tetragonal Cs2CdGeBr6 [No. 99] was studied in DFT-r2SCAN, where its magnetic moment equals 0.00 μB/atom.
Within DFT-r2SCAN, orthorhombic intermetallic Na2Mg3Pb2 [No. 72] is found to have a magnetic moment of 0.00 μB/atom.
Within DFT-r2SCAN, orthorhombic lanthanum manganese cobalt silicide La2MnCo3Si4 [No. 21] is found to have a largest atomic moment of 3.06 μB, a magnetisation of 0.05 T, a size of the spin polarisation at Fermi level of 4 % and a lead of parallel spins over the best other order of 7 meV per magnetic atom.
Within DFT-r2SCAN, tetragonal intermetallic BaIr2Al2 [No. 139] is found to have a formation energy of -0.67 eV/atom.
Within r²SCAN+rVV10, orthorhombic Ag2HgSI2 [No. 36] is found to have a calculated band gap of 1.72 eV.
Sr2MgH6 [P-3m1] was studied in DFT-r2SCAN, where its magnetic moment equals 0.00 μB/atom.
orthorhombic titanium iridium oxide TiIrO4 [No. 47] was studied in DFT-r2SCAN, where its magnetic moment equals 0.00 μB/atom.
tetragonal intermetallic Mg4Os2Be [No. 139] was studied in r²SCAN+rVV10 (remark: the magnetic order is undecided), where its largest atomic moment equals 0.37 μB, its magnetisation equals 0.09 T, its size of the spin polarisation at Fermi level equals 12 % and its lead of parallel spins over the best other order equals 1.1 meV per magnetic atom.
cubic rubidium lithium europium chloride Rb2LiEuCl6 [No. 225] was studied in DFT-r2SCAN (remark: the magnetic order is undecided), where its largest atomic moment equals 6.12 μB, its magnetisation equals 0.25 T and its lead of parallel spins over the best other order equals 0.0 meV per magnetic atom.
monoclinic intermetallic Ca2NiSn2 [No. 12] was studied in DFT-r2SCAN, where its volume equals 24.6 Å³/atom.
Within DFT-r2SCAN, scheelite-type scandium orthophosphate is found to have an electronic permittivity by r2SCAN of 3.92.
Within DFT-r2SCAN, tetragonal intermetallic Li2SrAg2 [No. 139] is found to have a magnetic moment of 0.00 μB/atom.